rev-vdW-DF2 predicts that the band of the bend of CH bonded to two C and Ru (mixed with the bend of NH bonded to C and Ru; C-C stretch of CH bonded to two C and Ru; the 4th highest in wavenumber of 7 such; 3 modes per cell) at the reacting site after the step aniline → NHPh* + H* (aniline dissociates at a bond to H) on Ru(0001) with no preadsorbed species (cell covering 1.0 square nanometres) (remark: not checked against measurements; the product may have lower forms) has an IR band intensity per simulation cell (electric field along the surface normal) of 0.7 km/mol. B3LYP-D4/C-PCM with no outer waters gives aqueous [HfF2(OH)4]²⁻ (octahedral, singlet) an interatomic distance between bonded hafnium and fluorine atoms of 2.070 Å, a smallest Hf–O bond length to a hydroxido ligand of 2.089 Å and a longest Hf–OH bond length of 2.106 Å. TASK gives Ni2NbAl (Fm-3m) (remark: not checked against measurements; the lattice has imaginary phonons at 295 K in one or more functionals) a S_F, summed over both spins of 24.3 Å⁻², an average Fermi velocity of 4.07 ×10⁵ m/s and a density of states at the Fermi level of 0.510 states/(eV atom). r2SCAN gives an In atom (bonded to 5 O; 3.75 Å from the defect) at interstitial H (charge -1; as a hydroxyl; nearest metals Zn at 2.3 Å, In at 2.6 Å, Ga at 2.7 Å, In at 2.8 Å and Ga at 2.8 Å) in a-InGaZnO (In:Ga:Zn = 1:1:4) (remark: such values missed their lab check, which had only other elements; a learned potential made the glass; it may ionize in a larger cell; metals trap two of the electrons, and in HSE06 such forms are almost never as stable as charge +1) a ¹¹⁵In quadrupole coupling C_Q (eQV_zz/h) of -222 MHz and an EFG asymmetry parameter η of 0.59. HSE06 gives SrAu2In2 (Pnma) (at the r2SCAN equilibrium geometry, lattice constants ordered b < a < c) an areal ballistic conductance for transport normal to the (001) plane of 0.290 ×10¹⁵ S/m², an areal ballistic conductance for transport normal to the (100) plane of 0.330 ×10¹⁵ S/m², an areal ballistic conductance for transport normal to the (010) plane of 0.447 ×10¹⁵ S/m², an areal ballistic conductance for transport normal to the (110) plane of 0.428 ×10¹⁵ S/m², an areal ballistic conductance for transport normal to the (101) plane of 0.324 ×10¹⁵ S/m² and an areal ballistic conductance for transport normal to the (011) plane of 0.434 ×10¹⁵ S/m². r²SCAN-D4//ωB97X-D3(BJ) predicts that the gas-phase dissociative ionization e⁻ + Ga(vinyl)2 → Ga(vinyl)⁺ + C2H3 + 2 e⁻ (remark: not checked against measurements) has a thermochemical threshold at 0 K of 9.51 eV. harmonic transition-state theory on r²SCAN+rVV10//rev-vdW-DF2 gives IrH(CO)3* → Ir(CO)3* + H* on Ir(111) (remark: the same calculation in rev-vdW-DF2 missed its lab check on barriers) a log10 of the rate constant of the forward reaction in s⁻¹ at 200 °C of 12.1, a log10 of the rate constant of the forward reaction in s⁻¹ at 300 °C of 12.3, a log10 of the rate constant of the forward reaction in s⁻¹ at 400 °C of 12.5 and a log10 of the reverse reaction rate per site in s⁻¹ at unit coverages and 300 °C of 10.7. r²SCAN+rVV10 predicts that the removal of one surface atom as SF4(g) on monolayer MoS2 with 2.9 F per nm² adsorbed (simulation cell with a 1.40 nm² cross-section parallel to the surface) (remark: not checked against measurements; a rebuilt layer, which a real surface needn't reach; an upper bound; its electronic state is in doubt) has a lowest-energy removal cost among the sites examined, any ligands taken off the surface of 8.20 eV. r²SCAN+rVV10 gives a substrate-free HfO2 film with a thickness of 12 cation layers, cut parallel to the (011) plane of the polar Pca21 crystal (polar axis along c, clean surfaces) (remark: not checked against measurements; it may have no barrier to the lower form; only metastable) a cation interlayer distance d_1,2, counted from the positive polar face of 1.672 Å, a cation interlayer distance d_2,3, counted from the positive polar face of 1.963 Å, a cation interlayer distance d_3,4, counted from the positive polar face of 1.517 Å, a cation interlayer distance d_4,5, counted from the positive polar face of 1.916 Å, a cation interlayer distance d_5,6, counted from the positive polar face of 1.747 Å and a cation interlayer distance d_6,7, counted from the positive polar face of 1.824 Å. r²SCAN+rVV10 gives a shorted capacitor of tetragonal (P4mm) BaTiO3 (001) between Rh(001) electrodes (17 cation planes thick, ending in BaO, fcc Rh strained to fit the film, abrupt single-domain model) (remark: not checked against measurements) an out-of-plane E-field in the film (negative if depolarizing) of 1.2 MV/cm. HSE06 ΔSCF on r²SCAN geometries predicts that an O atom (of a hydroxyl; neighbours Zn at 1.96 Å (which has 4 O), Zn at 2.03 Å (5 O), Zn at 2.04 Å (4 O); H at 1.031 Å; 1.03 Å from the defect) at interstitial H (charge -1; as a hydroxyl; nearest metals Zn at 2.5 Å, Zn at 2.6 Å, Zn at 2.7 Å, In at 2.8 Å and Zn at 3.0 Å) in amorphous In-Zn-O with In:Zn = 1:1 (remark: a learned potential made the glass; it may ionize in a larger cell; metals trap two of the electrons, and in HSE06 such forms are almost never as stable as charge +1; includes a lasting rearrangement of the glass; without the cell's charged background, about 0.2 eV higher per unit of positive charge) has an O 1s core-level shift (CLS) from the mean O binding energy in the pristine film of 0.86 eV. PBEsol gives wz-Al0.83Sc0.17N with a cation-site Gd concentration of 12.5% (zero stress, one Al34Sc8Gd6N48 special quasirandom structure (SQS), single-domain) (remark: not checked against measurements) an e33 piezoelectric coefficient of 2.29 C/m², an e31 piezoelectric coefficient of -0.73 C/m², an e15 piezoelectric coefficient of -0.33 C/m² and an effective thin-film piezoelectric coefficient e31,f of -2.04 C/m². transition-state theory on PBE0-D3(BJ) gives the gas-phase reaction Ga(OtBu)3 + H2S → Ga(OtBu)2(SH) + tBuOH (remark: not checked against measurements; the reactants first form a complex; the barrier from the reactants' complex may be much higher) a log10 of the pseudo-first-order rate constant in s⁻¹ at 100 Pa of co-reactant and 200 °C of 5.5, a log10 of the pseudo-first-order rate constant in s⁻¹ at 100 Pa of co-reactant and 300 °C of 4.9 and a log10 of the pseudo-first-order rate constant in s⁻¹ at 100 Pa of co-reactant and 400 °C of 4.5. r²SCAN+rVV10 gives polar o-Hf0.5Zr0.5O2 with 6.25% of the cations replaced by Co and 3.12% of the O sites left vacant as compensation (stress-free, Hf15Zr15Co2O62 SQS supercell, one configuration) a calculated density of 8.003 g/cc and an effective polar phonon frequency of 301 cm-1. r²SCAN with semicore states gives a Ga atom (bonded to 5 O at 1.87 to 1.96 Å) in a-InGaZnO (In:Ga:Zn = 2:2:1) (quenched structure 1, no defects) (remark: such values missed their lab check; a learned potential made the glass) a ⁷¹Ga quadrupole coupling C_Q (eQV_zz/h) of 21.4 MHz. r²SCAN ΔSCF on HSE06 geometries predicts that a Ga atom (bonded to 4 O at 1.81 to 1.94 Å; 6.4 Å into the amorphous In3GaZn2O8 from the interface) in a stack of amorphous Al2O3 on amorphous In3GaZn2O8 (remark: atoms' shifts narrowly missed their lab check; one small model of the interface) has a Ga 2p BE shift (reference: mean peak position inside the amorphous In3GaZn2O8 film) of 0.15 eV.